Calculated properties

TiSSe (P3m1), sheet, 3 layers by PBE+D3(BJ) -> cleavage energy 0.57 J m-2
TiS2 (P63/mmc), nanosheet, 3 layers by rVV10 -> CBM depth below vacuum 6.23 eV